DFT results

At the rev-vdW-DF2 level, WCl₃(a) → WCl₂(a) + Cl(a) on the W(110) facet (remark: the barrier may be far too high, as the path may not begin at the reactant's lowest pose; further bonds break past the saddle) shows a W–Cl distance in the transition state, breaking bond of 2.81 angstrom, an absolute value of the transition-state imaginary frequency, frozen slab of 85 cm^-1, a q_ads(TS), net Bader charge of -1.00 e and a zero-point energy contribution to the forward activation barrier of -0.02 eV.